DFT results

Task: estimate the PBE+D3(BJ) result for Al6P5As [P-4m2].
Answer: volume 20.9 Å³ per atom

Q: What does SevenNet-l3i5 (machine-learned potential) give for SrCaRu<sub>2</sub>O<sub>6</sub> [Imm2] (uniaxially strained by -0.75% along [100])?
A: The volume is 12.2 Å³ per atom.

Q: What does DFT (PBEsol) give for W<sub>15</sub>Co [Pm-3m]?
A: The volume is 15.4 Å³ per atom.

Task: estimate the PET-MAD-S 1.6 (machine-learned potential) result for CdZn<sub>2</sub>O<sub>3</sub> [Imm2] (under biaxial strain of -1.5% in the (001) plane).
Answer: volume 13.0 Å³ per atom

Q: What does DFT (PBEsol) give for B2 lithium auride?
A: The volume is 14.3 Å³ per atom.

Task: estimate the DFT (PBEsol) result for Ag<sub>2</sub>CuSn [P2<sub>1</sub>/m] (under biaxial strain of +2% in the (001) plane).
Answer: volume 16.9 Å³ per atom

Task: estimate the MACE-MPA-0 (machine-learned potential) result for La<sub>4</sub>P<sub>2</sub>Se<sub>3</sub> [P-6m2].
Answer: volume 31.9 Å³ per atom

Q: What does PBE+D3(BJ) give for MoReS<sub>2</sub>Se<sub>2</sub> [P3m1]?
A: The volume is 18.4 Å³ per atom.